Calculated properties

Q: What does rev-vdW-DF2//r2SCAN+rVV10 give for the etch step (*O)2SiF2 + HF(g) + HF(g) → (*O)SiF3 + *OH + HF(g) (HF breaking the Si-O back bond, with a second HF as the proton's relay; once the site has reacted with 1 HF) on α-cristobalite SiO₂(101) surface with 4.9 NH₂ groups per nm² (periodic slab with a lateral area of 1.63 nm²) (remark: r2SCAN+rVV10 missed its lab check on barriers; a higher saddle may lie on the way; the surface is metastable, as it has a lower form)?
A: The activation energy from the adsorbed state is 1.30 eV, the transition state energy ETS referenced to the free reactants is 0.02 eV and the reverse barrier from the adsorbed products is 0.69 eV.

Task: estimate the r2SCAN+rVV10 result for the etch step (*Ge)2(*GeI)GeI + I(g) → (*Ge)2GeI2 + *GeI• (I• breaking the Ge-Ge dimer bond) on mono-I-terminated Ge(100)-(2×1) (one I bonded to each dimer atom) (lateral cell area of 1.28 nm²) (remark: this method missed its lab check on barriers; a barrierless path may exist; its electronic state is in doubt; semilocal DFT tends to lower or remove radicals' barriers).
Answer: activation energy from the adsorbed state 0.79 eV and Ea,overall (largest rise from any state to a later one) 0.79 eV